r2SCAN predicts that the (111) surface of L12 Cu3Au (Pm-3m, cubic) (film 6.6 angstroms in thickness) (remark: doubtful: it includes the strain energy of another functional's geometry) has a γ_surf of 1.33 J m-2.

LDA gives the (11-20) surface of Nb2CO (P-6m2, hexagonal) (film 6.0 angstroms in thickness) (remark: doubtful: it includes the strain energy of another functional's geometry) a γ_surf of 3.00 J m-2.